First-principles data

With r2SCAN molecular dynamics, we obtain for the recoil ejection of F from the surface of aluminum (100) (clean starting surface, added fluorine coverage 6.3 nm⁻²) (8.199 eV F recoil perpendicular to and away from the surface, outermost site, 1 F–Al surface bond, cell area 1.27 nm², 0 K, one run) a F rise (t = 6.16 fs) of 0.53 angstrom, a F rise (t = 13.51 fs) of 1.07 angstrom, a F rise (t = 21.03 fs) of 1.51 angstrom, a F rise (t = 32.28 fs) of 2.04 angstrom, a F rise (t = 45.99 fs) of 2.57 angstrom and a F rise (t = 58.79 fs) of 3.02 angstrom.
With r2SCAN molecular dynamics, we obtain for the recoil ejection of F from the surface of AlN(0001) with three F for every four top Al atoms (8.005 eV primary knock-on atom F, 0.49 Å deeper than the outermost atom, 2 F–Al bonds to the slab, directed along the normal toward vacuum, 1.00 nm² cell, 0 K, one simulation) (remark: the fragment may still share charge with the slab where its flight was stopped) a F rise (t = 6.11 fs) of 0.54 angstrom, a F rise (t = 12.93 fs) of 1.07 angstrom, a F rise (t = 19.49 fs) of 1.51 angstrom, a F rise (t = 28.68 fs) of 2.05 angstrom, a F rise (t = 39.5 fs) of 2.58 angstrom and a F rise (t = 49.66 fs) of 3.02 angstrom.